Calculated properties

compound & space group & method & theoretical band gap with spin-orbit coupling [eV] & energy above competing phases [meV/atom] \\
\hline
triclinic BiTeOF$_{7}$ & P$\bar{1}$ & DFT-HSE06 & 5.39 & 19 \\